| compound | space group | system | theory | remark | result |
|---|---|---|---|---|---|
| VSi2 | I4/mmm | on the lattice of VGe2 | r2SCAN+SOC | - | near-Fermi-level density of states (DOS, window half-width ≈ 0.2 eV) 0.441 states/eV per atom |
| ZnCu2PdY4 | R-3m | - | vdW-DF-cx | - | near-Fermi-level density of states (DOS, window half-width ≈ 0.2 eV) 0.603 states/eV per atom |
| PdPtIrSi3 | P4mm | under 20 GPa pressure | DFT-PBEsol | - | theoretical band gap 0.00 eV |
| Sr3ZrTi2O9 | P-3m1 | - | GW (G0W0 from HSE06) | - | theoretical band gap 4.26 eV |
| Ni2ZrSi2 | I4/mmm | +1% equibiaxial strain in (001) | DFT-HSE06 | - | theoretical band gap 0.00 eV |
| InRuNbSc | P4mm | - | PET-MAD-S 1.6 (machine-learned potential) | - | stiffness matrix element C44 52.93 GPa; Poisson's ratio (Hill) 0.281; longitudinal acoustic velocity (polycrystalline average) 4.674 km s⁻¹; transverse elastic wave velocity in the polycrystal 2.582 km s⁻¹; Debye temperature (elastic) 322.6 K |
| PdCo2SiO4 | Fmm2 | +1.5% equibiaxial strain in (001) | DFT-r2SCAN | - | first-shell O bond distance (max.) 1.642 Å; out-of-plane strain ε_⊥ for the (001) orientation -2.235 % |
| GaYCO | R-3m | using the YAlCO cell parameters | DFT-PBEsol | - | stiffness matrix element C33 265.6 GPa; stiffness matrix element C44 90.48 GPa; Poisson's ratio (Hill) 0.253; longitudinal acoustic velocity (polycrystalline average) 7.184 km s⁻¹; transverse elastic wave velocity in the polycrystal 4.132 km s⁻¹; Debye temperature (elastic) 578.4 K |
| AuRu3Hf8 | P4/mmm | - | DFT-PBEsol | doubtful | stiffness matrix element C12 90.82 GPa |
| CuNa2AsO4 | P1 | - | DFT-HSE06 | doubtful | theoretical lowest direct band-gap energy E_dir 2.191 eV |
| NbCr2TiO8 | C222 | under 3 GPa pressure | MACE-MPA-0 (machine-learned potential) | - | cell volume per atom 11.8 Å³ per atom |
| TiSn3S6Se2 | C2 | at 1.5 GPa | DFT-r2SCAN | - | cell volume per atom 23.0 Å³ per atom |